Co substituting for Si at the coincidence interface of C54 TiSi2(001) with Si-terminated 3C-SiC(111) (substituting on the most open Si site, one solute atom per 0.59 nm², matched at 3:7 surface cells, rotated by 10.7°, SiC strained by 1.6% and 1%, with a the shortest axis and c the longest) was studied in DFT (r2SCAN) (remark: not checked against measurements; an idealized interface, with no sites tried inside the SiC), where its solute segregation energy, referenced to a substitutional site in bulk TiSi2 (negative values favour segregation) equals -2.53 eV.

TiSi2 (Strukturbericht C54), (113) twin boundary, Ni on Si site (one solute atom per 0.72 nm², with a the shortest axis and c the longest) was studied in DFT (r2SCAN) (remark: not checked against measurements), where its E_seg at the most stable segregation site, relative to a substitutional site in bulk TiSi2 (negative if bound) equals -2.28 eV.

Ru occupying an interfacial Si site in the coherent C54 TiSi2(001)/O-terminated α-quartz SiO2(0001) heterostructure (one solute atom per 0.59 nm², matched at 1:1 surface cells, rotated by 0.1°, SiO2 strained by -2.9% and -3.4%, with a the shortest axis and c the longest) was studied in DFT (PBEsol) (remark: not checked against measurements; an idealized interface, with no sites tried inside the SiO2), where its E_seg at the most stable segregation site, relative to a substitutional site in bulk TiSi2 (negative if bound) equals -1.83 eV.

Within DFT (r2SCAN), Co substituting for Ti at the coincidence interface of C54 TiSi2(001) with Ta-terminated WC-type TaN(0001) (substituting on the most compressed Ti site, one solute atom per 1.38 nm², matched at 7:19 surface cells, rotated by 4.2°, TaN strained by -1.2% and -1.8%, with a the shortest axis and c the longest) (remark: not checked against measurements; an idealized interface, with no sites tried inside the TaN; may depend strongly on the coverage; the host has moments that may be an artifact) is found to have a solute segregation energy, referenced to a substitutional site in bulk TiSi2 (negative values favour segregation) of -0.35 eV.

Within DFT (r2SCAN), Ru substituting for Si at the coincidence interface of C54 TiSi2(001) with Ru(0001) (substituting on the most compressed Si site, one solute atom per 0.79 nm², matched at 1:3 surface cells, rotated by 29.9°, Ru strained by 2% and 1.4%, with a the shortest axis and c the longest) (remark: not checked against measurements; an idealized interface, with no sites tried inside the Ru) is found to have a solute segregation energy, referenced to a substitutional site in bulk TiSi2 (negative values favour segregation) of -0.90 eV.

Mn substituting for Si at the coincidence interface of C54 TiSi2(001) with Ti-terminated TiN(111) (one solute atom per 1.38 nm², matched at 7:19 surface cells, rotated by 4.2°, TiN strained by -3.1% and -3.6%, with a the shortest axis and c the longest) was studied in RPBE (remark: not checked against measurements; an idealized interface, with no sites tried inside the TiN; may depend strongly on the coverage; the host has moments that may be an artifact; the interface was relaxed in a higher electronic state; the solute relaxes over 1 Å off that site), where its E_seg at the most stable segregation site, relative to a substitutional site in bulk TiSi2 (negative if bound) equals -1.55 eV.

Ni-for-Si substitutional defect at the coincidence heterointerface between C54 TiSi2(001) and two stacked graphene sheets (substituting for Si 3.7 Å from the interface plane, one solute atom per 0.59 nm², matched at 1:4 surface cells, rotated by 0.1°, graphene strained by -2.8% and -3.4%, with a the shortest axis and c the longest) was studied in r2SCAN+rVV10 (remark: not checked against measurements; an idealized interface, with no sites tried inside the graphene), where its solute segregation energy, referenced to a substitutional site in bulk TiSi2 (negative values favour segregation) equals -0.82 eV.